Relaxed structures from a DFT study of Sn on Si's site at the Si core of the 90° Shockley partial in SiC (F-43m)

They can include metastable forms and reference structures, such as a clean host or a free molecule. Learned potentials proposed many of the starting structures, and made any amorphous part.

The defect in the dipole's cell (C288Si287Sn, charge +3, net moment 1 μB), relaxed in r2SCAN:
576
Lattice="15.0888 -15.1411 0.0158 16.9147 15.1411 -0.0209 0 0 12.3218" pbc="T T T"
C 15.712 -12.928 0.016
Si 17.452 -12.28 0.022
C 12.057 -10.422 0.014
C 17.394 -10.396 0.013
Si 13.836 -9.784 0.012
Si 19.14 -9.732 0.01
C 8.444 -7.889 0.02
C 13.825 -7.887 0.006
C 20.926 -5.372 0.003
Si 22.7 -4.777 0.019
Si 6.603 -4.705 0.017
C 22.753 -2.896 0.02
C 27.846 -2.915 0.007
C 6.541 -2.796 0.018
Si 2.858 -2.202 0.012
C 2.631 -0.309 0.042
Si 0.812 0.323 0.01
C 27.27 2.155 0.007
C 5.876 2.267 -0.001
Si 29.045 2.824 -0.003
C 18.15 4.735 -0.004
C 23.548 4.679 0.029
C 12.858 4.765 -0.002
Si 25.351 5.32 0.006
Si 14.63 5.384 -0.004
Si 19.951 5.354 0.003
C 9.338 7.253 -0.006
C 14.632 7.256 0.002
C 19.965 7.253 0.002
Si 11.104 7.864 0.016
Si 16.399 7.889 -0.002
Si 21.756 7.882 0.009
C 11.081 9.72 0.044
C 16.36 9.774 -0.005
C 21.733 9.791 0.001
Si 12.828 10.36 0.004
Si 18.122 10.406 -0.007
C 18.024 12.297 -0.016
Si 14.471 12.908 -0.016
Si 6.051 0.386 0.054
Si 10.98 0.515 0.062
Si 23.544 2.753 0.064
Si 24.524 -2.32 0.168
C 25.058 -0.498 0.605
Si 8.755 0.583 1.248
C 9.496 -2.786 1.316
C 26.592 -0.493 1.317
C 20.03 -10.361 1.538
C 11.133 -7.896 1.549
C 16.491 -7.883 1.546
C 21.773 -7.868 1.538
Si 12.931 -7.265 1.547
Si 23.543 -7.278 1.547
Si 18.259 -7.244 1.544
C 12.97 -5.359 1.541
C 18.292 -5.364 1.54
Si 9.385 -4.7 1.491
Si 14.776 -4.737 1.539
Si 20.066 -4.745 1.542
C 20.148 -2.863 1.534
C 3.792 -2.822 1.549
C 14.882 -2.839 1.533
Si 21.925 -2.267 1.549
Si 11.35 -2.183 1.486
Si 16.703 -2.206 1.529
C 22.169 -0.379 1.484
C 11.717 -0.295 1.539
C 16.934 -0.317 1.51
Si 13.508 0.345 1.521
Si 18.766 0.314 1.489
Si 30.177 0.31 1.516
C 3.263 2.23 1.544
C 13.641 2.226 1.527
C 18.956 2.201 1.521
C 8.441 2.367 1.471
Si 20.796 2.804 1.529
Si 4.974 2.916 1.531
Si 15.432 2.859 1.529
Si 10.206 2.976 1.526
C 15.491 4.739 1.535
C 20.843 4.708 1.541
C 26.244 4.661 1.541
C 10.217 4.809 1.533
Si 6.686 5.427 1.511
Si 11.991 5.398 1.539
Si 17.276 5.371 1.536
C 17.286 7.258 1.539
Si 13.749 7.881 1.544
Si 19.067 7.885 1.54
C 13.713 9.752 1.547
C 19.033 9.782 1.537
Si 15.462 10.397 1.536
Si 20.807 10.416 1.537
C 15.371 12.281 1.526
Si 17.107 12.929 1.527
C 16.9 14.82 1.527
C 13.056 -12.939 1.551
Si 14.813 -12.297 1.556
C 14.74 -10.408 1.553
Si 11.132 -9.815 1.555
Si 16.502 -9.769 1.552
Si 7.545 -7.245 1.562
C 23.542 -5.438 1.556
C 7.55 -5.299 1.554
Si 25.292 -4.83 1.623
Si 26.966 -2.327 1.554
Si 5.551 -2.168 1.56
C 5.354 -0.266 1.634
Si 3.477 0.349 1.577
Si 26.269 2.722 1.553
Si 22.654 5.322 1.567
C 22.665 7.248 1.552
C 11.987 7.25 1.552
C 25.264 -2.991 1.714
C 24.383 2.106 1.656
Si 23.92 0.233 1.867
C 9.159 -0.107 2.92
Sn 8.501 -2.136 3.044
C 19.542 -0.332 3.049
C 29.283 -0.337 3.015
Si 21.341 0.271 3.014
Si 27.403 0.263 2.964
Si 7.561 2.992 3.028
C 7.574 4.827 3.046
C 15.719 -12.928 3.096
Si 17.46 -12.282 3.1
C 12.052 -10.428 3.092
C 17.396 -10.401 3.092
Si 13.833 -9.787 3.09
Si 19.143 -9.749 3.085
C 8.443 -7.889 3.099
C 13.825 -7.891 3.086
C 19.131 -7.882 3.083
Si 15.607 -7.258 3.084
Si 20.891 -7.26 3.08
Si 10.238 -7.248 3.086
C 15.646 -5.366 3.079
C 20.902 -5.408 3.082
C 10.261 -5.309 3.074
Si 22.669 -4.837 3.089
Si 6.605 -4.696 3.101
Si 12.086 -4.722 3.078
Si 17.433 -4.733 3.078
C 22.675 -3.015 3.086
C 27.849 -2.901 3.102
C 6.43 -2.766 3.109
C 12.164 -2.812 3.074
C 17.534 -2.845 3.072
Si 2.856 -2.205 3.099
Si 14.03 -2.205 3.072
Si 19.328 -2.219 3.071
C 2.647 -0.308 3.107
C 14.288 -0.314 3.072
Si 0.826 0.324 3.082
Si 16.116 0.328 3.062
Si 10.916 0.4 3.056
C 16.278 2.212 3.068
C 21.655 2.157 3.093
C 27.245 2.161 3.066
C 5.828 2.349 3.08
C 11.033 2.27 3.054
Si 18.089 2.843 3.066
Si 29.033 2.814 3.064
Si 12.804 2.884 3.064
C 12.849 4.749 3.076
C 18.152 4.733 3.074
C 23.545 4.679 3.129
Si 25.352 5.318 3.089
Si 9.338 5.422 3.069
Si 14.624 5.376 3.075
Si 19.953 5.352 3.081
C 14.628 7.25 3.082
C 9.337 7.263 3.079
C 19.966 7.253 3.08
Si 11.107 7.859 3.098
Si 16.396 7.886 3.079
Si 21.757 7.882 3.087
C 11.091 9.705 3.127
C 16.358 9.771 3.077
C 21.734 9.796 3.081
Si 12.827 10.363 3.093
Si 18.12 10.404 3.076
C 18.023 12.295 3.071
Si 14.465 12.917 3.058
Si 6.025 0.502 3.233
Si 23.533 2.754 3.185
Si 24.357 -2.344 3.265
C 23.843 -0.511 3.73
Si 8.145 0.584 4.273
C 22.303 -0.499 4.401
C 26.736 -0.381 4.548
C 13.041 -12.942 4.626
Si 14.806 -12.302 4.633
C 14.736 -10.412 4.632
C 20.029 -10.355 4.635
Si 11.15 -9.792 4.632
Si 16.5 -9.772 4.63
C 11.142 -7.882 4.626
C 16.489 -7.887 4.625
C 21.776 -7.868 4.623
Si 12.936 -7.259 4.624
Si 23.545 -7.27 4.636
Si 7.544 -7.247 4.642
Si 18.256 -7.249 4.622
C 12.973 -5.356 4.617
C 18.287 -5.372 4.62
C 23.544 -5.422 4.642
C 7.552 -5.303 4.638
Si 20.06 -4.759 4.619
Si 14.778 -4.736 4.618
C 20.135 -2.888 4.615
C 3.782 -2.835 4.649
C 14.883 -2.84 4.612
Si 21.908 -2.324 4.608
Si 26.96 -2.271 4.632
Si 16.702 -2.206 4.611
C 11.621 -0.294 4.623
C 16.925 -0.317 4.608
Si 13.496 0.348 4.611
Si 18.742 0.319 4.595
Si 30.153 0.307 4.574
C 3.26 2.231 4.632
C 13.63 2.224 4.61
C 18.942 2.206 4.611
C 8.426 2.373 4.567
Si 20.776 2.819 4.618
Si 26.34 2.802 4.638
Si 4.969 2.927 4.622
Si 10.181 2.936 4.572
Si 15.432 2.857 4.609
C 15.488 4.737 4.616
C 20.836 4.719 4.626
C 26.28 4.706 4.624
C 10.213 4.782 4.605
Si 6.69 5.424 4.599
Si 11.983 5.388 4.615
Si 17.275 5.368 4.616
C 11.985 7.242 4.634
C 17.285 7.255 4.619
C 22.663 7.255 4.633
Si 13.747 7.874 4.623
Si 19.066 7.881 4.621
C 13.715 9.743 4.627
C 19.03 9.776 4.618
Si 15.461 10.397 4.616
Si 20.803 10.409 4.623
C 15.369 12.286 4.605
Si 17.106 12.93 4.609
C 16.896 14.823 4.592
Si 25.301 -4.819 4.681
Si 9.386 -4.71 4.653
C 25.278 -2.971 4.738
Si 5.531 -2.173 4.664
Si 11.334 -2.2 4.652
C 5.214 -0.288 4.716
Si 3.428 0.344 4.667
C 24.557 2.14 4.741
Si 22.647 5.334 4.651
C 9.5 -2.801 4.776
Si 24.989 0.259 4.953
C 8.085 -0.264 6.033
Si 21.515 0.262 6.043
Si 19.339 -2.218 6.147
C 19.628 -0.336 6.096
C 29.365 -0.341 6.13
Si 16.1 0.327 6.145
Si 27.568 0.262 6.083
Si 11.09 0.506 6.142
C 21.687 2.158 6.135
C 11.011 2.306 6.14
Si 12.822 2.902 6.147
Si 7.572 2.977 6.109
C 7.573 4.81 6.139
Si 9.339 5.404 6.144
Si 14.47 12.907 6.146
C 15.713 -12.927 6.176
Si 17.453 -12.278 6.179
C 12.056 -10.421 6.174
C 17.395 -10.395 6.172
Si 13.836 -9.784 6.173
Si 19.14 -9.731 6.166
C 8.444 -7.89 6.182
C 13.825 -7.887 6.167
C 19.136 -7.864 6.163
Si 10.247 -7.269 6.175
Si 15.608 -7.257 6.165
Si 20.902 -7.24 6.162
C 10.284 -5.362 6.173
C 15.646 -5.364 6.16
C 20.926 -5.373 6.164
Si 22.7 -4.778 6.18
Si 6.611 -4.699 6.179
Si 12.1 -4.74 6.165
Si 17.434 -4.733 6.159
C 22.753 -2.896 6.181
C 27.845 -2.916 6.168
C 6.561 -2.778 6.176
C 12.214 -2.832 6.167
C 17.538 -2.843 6.153
Si 2.86 -2.201 6.189
Si 8.392 -2.181 6.167
Si 14.047 -2.213 6.16
C 2.628 -0.308 6.205
C 14.28 -0.316 6.152
Si 0.809 0.324 6.171
Si 6.034 0.417 6.204
C 16.27 2.212 6.151
C 27.27 2.155 6.168
C 5.873 2.279 6.159
Si 18.082 2.847 6.15
Si 23.545 2.753 6.226
Si 29.044 2.824 6.157
C 18.149 4.735 6.158
C 23.548 4.679 6.191
C 12.845 4.755 6.157
Si 25.351 5.32 6.168
Si 14.626 5.378 6.157
Si 19.951 5.355 6.164
C 9.339 7.248 6.157
C 14.628 7.251 6.163
C 19.967 7.256 6.163
Si 11.103 7.861 6.177
Si 16.397 7.887 6.159
Si 21.758 7.884 6.17
C 11.081 9.718 6.206
C 16.36 9.772 6.158
C 21.739 9.797 6.162
Si 12.827 10.358 6.165
Si 18.123 10.406 6.158
C 18.025 12.297 6.157
Si 24.524 -2.32 6.329
C 25.058 -0.499 6.766
C 26.592 -0.493 7.478
C 22.17 -0.379 7.646
Si 8.495 0.538 7.604
C 13.056 -12.939 7.711
Si 14.813 -12.297 7.716
C 14.74 -10.409 7.712
C 20.028 -10.355 7.698
Si 11.134 -9.82 7.717
Si 16.502 -9.769 7.711
C 11.136 -7.904 7.714
C 16.492 -7.884 7.705
C 21.772 -7.868 7.7
Si 12.933 -7.269 7.71
Si 23.543 -7.28 7.709
Si 7.544 -7.247 7.723
Si 18.259 -7.245 7.704
C 12.974 -5.362 7.707
C 18.293 -5.366 7.7
C 23.541 -5.439 7.717
C 7.553 -5.306 7.715
Si 9.373 -4.703 7.689
Si 14.78 -4.739 7.703
Si 20.067 -4.745 7.702
C 20.15 -2.864 7.694
C 3.838 -2.806 7.724
C 9.419 -2.766 7.664
C 14.888 -2.841 7.701
Si 21.926 -2.267 7.71
Si 26.965 -2.328 7.715
Si 5.623 -2.152 7.739
Si 11.311 -2.199 7.676
Si 16.705 -2.208 7.693
C 11.605 -0.291 7.682
C 16.93 -0.319 7.676
Si 18.765 0.314 7.652
Si 30.175 0.31 7.677
Si 3.47 0.357 7.734
Si 13.483 0.352 7.684
C 3.262 2.235 7.703
C 13.623 2.225 7.688
C 18.955 2.201 7.683
C 8.411 2.334 7.665
Si 26.27 2.721 7.714
Si 20.796 2.805 7.691
Si 4.967 2.929 7.696
Si 10.19 2.938 7.703
Si 15.426 2.858 7.691
C 15.486 4.737 7.697
C 20.844 4.709 7.702
C 26.245 4.66 7.702
C 10.205 4.777 7.693
Si 22.654 5.323 7.729
Si 6.685 5.428 7.676
Si 11.981 5.383 7.702
Si 17.275 5.372 7.697
C 11.982 7.239 7.713
C 22.667 7.249 7.713
C 17.288 7.26 7.7
Si 13.745 7.875 7.706
Si 19.072 7.891 7.702
C 13.711 9.748 7.708
C 19.044 9.79 7.699
Si 15.46 10.395 7.698
Si 20.824 10.429 7.702
C 15.37 12.28 7.689
Si 17.105 12.928 7.692
C 16.897 14.82 7.688
Si 25.291 -4.832 7.784
C 5.372 -0.25 7.785
C 24.384 2.106 7.817
C 25.263 -2.992 7.874
Si 23.921 0.233 8.028
C 9.085 -0.29 9.136
Si 27.402 0.263 9.125
Si 19.141 -9.747 9.249
C 13.827 -7.894 9.247
C 19.13 -7.881 9.245
Si 15.609 -7.26 9.245
Si 20.89 -7.258 9.241
C 15.65 -5.369 9.24
C 20.902 -5.407 9.243
C 10.266 -5.325 9.24
Si 22.669 -4.837 9.249
Si 12.086 -4.724 9.242
Si 17.436 -4.735 9.239
C 22.676 -3.014 9.246
C 12.165 -2.807 9.237
C 17.54 -2.847 9.233
Si 8.59 -2.152 9.212
Si 14.025 -2.209 9.234
Si 19.331 -2.221 9.232
C 14.247 -0.314 9.234
C 19.543 -0.333 9.21
C 29.282 -0.338 9.176
Si 0.825 0.325 9.24
Si 16.098 0.328 9.222
Si 21.342 0.271 9.175
Si 10.846 0.371 9.246
C 11.005 2.24 9.224
C 16.271 2.212 9.227
C 27.245 2.16 9.227
C 5.813 2.368 9.247
Si 18.087 2.844 9.226
Si 29.034 2.811 9.225
Si 12.788 2.869 9.234
Si 7.548 2.999 9.223
C 12.839 4.737 9.239
C 18.153 4.736 9.235
C 7.571 4.828 9.214
Si 25.352 5.317 9.25
Si 9.336 5.415 9.234
Si 14.618 5.37 9.238
Si 19.956 5.357 9.241
C 14.626 7.246 9.243
C 9.337 7.258 9.238
C 19.975 7.264 9.241
Si 16.396 7.885 9.24
Si 21.771 7.898 9.248
C 16.361 9.772 9.238
C 21.765 9.828 9.241
Si 18.125 10.407 9.237
C 18.033 12.298 9.23
Si 14.463 12.916 9.219
C 15.719 -12.927 9.256
Si 17.458 -12.279 9.263
C 12.054 -10.432 9.253
C 17.395 -10.4 9.253
Si 13.834 -9.79 9.251
C 8.444 -7.892 9.261
Si 10.242 -7.257 9.25
Si 6.652 -4.659 9.262
C 27.847 -2.903 9.263
C 6.654 -2.674 9.265
Si 2.873 -2.2 9.258
C 2.648 -0.305 9.263
C 21.656 2.157 9.254
Si 23.534 2.754 9.346
C 23.545 4.678 9.29
Si 11.106 7.856 9.26
C 11.09 9.702 9.287
Si 12.826 10.361 9.254
Si 24.357 -2.344 9.426
Si 6 0.529 9.391
C 23.844 -0.511 9.89
Si 8.107 0.54 10.47
C 22.304 -0.499 10.562
C 26.736 -0.381 10.71
Si 30.154 0.307 10.735
C 8.429 2.342 10.728
C 13.042 -12.943 10.787
Si 14.807 -12.302 10.795
C 14.736 -10.413 10.793
C 20.026 -10.352 10.8
Si 11.152 -9.797 10.792
Si 16.5 -9.773 10.793
C 11.146 -7.891 10.785
C 16.489 -7.888 10.788
C 21.773 -7.862 10.783
Si 12.938 -7.262 10.784
Si 23.544 -7.269 10.796
Si 7.544 -7.248 10.802
Si 18.256 -7.249 10.785
C 12.978 -5.359 10.775
C 18.288 -5.372 10.782
C 23.544 -5.422 10.802
C 7.553 -5.308 10.8
Si 20.061 -4.759 10.781
Si 25.301 -4.819 10.842
Si 9.371 -4.697 10.786
Si 14.781 -4.737 10.777
C 20.136 -2.888 10.777
C 3.816 -2.828 10.792
C 9.414 -2.755 10.768
C 14.89 -2.841 10.766
Si 21.908 -2.324 10.769
Si 26.96 -2.27 10.792
Si 5.584 -2.158 10.802
Si 11.304 -2.182 10.795
Si 16.704 -2.207 10.769
C 11.572 -0.28 10.817
C 16.921 -0.318 10.761
Si 3.426 0.345 10.824
Si 13.45 0.347 10.786
Si 18.74 0.319 10.752
C 3.255 2.232 10.795
C 13.627 2.222 10.77
C 18.942 2.206 10.77
Si 20.775 2.82 10.778
Si 26.34 2.801 10.799
Si 4.963 2.93 10.799
Si 10.184 2.93 10.755
Si 15.427 2.855 10.769
C 15.488 4.736 10.776
C 20.836 4.72 10.786
C 26.28 4.705 10.785
C 10.21 4.779 10.767
Si 22.647 5.335 10.81
Si 6.685 5.431 10.764
Si 11.982 5.385 10.781
Si 17.276 5.369 10.776
C 11.985 7.241 10.795
C 17.287 7.257 10.779
C 22.664 7.256 10.793
Si 13.747 7.874 10.785
Si 19.07 7.886 10.781
C 13.715 9.743 10.786
C 19.039 9.782 10.777
Si 15.461 10.398 10.776
Si 20.815 10.417 10.78
C 15.369 12.286 10.763
Si 17.107 12.93 10.765
C 16.898 14.823 10.751
C 25.278 -2.971 10.899
C 5.205 -0.281 10.867
C 24.557 2.14 10.902
Si 24.989 0.258 11.114
Si 8.354 -2.172 12.238
C 7.9 -0.279 12.175
Si 21.514 0.262 12.203
Si 27.569 0.262 12.244
C 19.136 -7.863 12.327
Si 10.247 -7.267 12.323
Si 15.608 -7.257 12.327
Si 20.901 -7.238 12.324
C 10.284 -5.359 12.303
C 15.646 -5.364 12.321
Si 12.1 -4.736 12.314
Si 17.434 -4.732 12.32
C 12.217 -2.831 12.296
C 17.538 -2.842 12.312
Si 14.048 -2.208 12.305
Si 19.339 -2.217 12.307
C 14.288 -0.316 12.301
C 19.627 -0.335 12.254
C 29.367 -0.341 12.291
Si 16.099 0.327 12.298
C 16.273 2.213 12.309
C 21.687 2.158 12.295
C 11.05 2.343 12.305
Si 18.082 2.846 12.309
Si 12.83 2.909 12.311
Si 7.573 2.978 12.271
C 7.572 4.815 12.291
Si 9.339 5.41 12.306
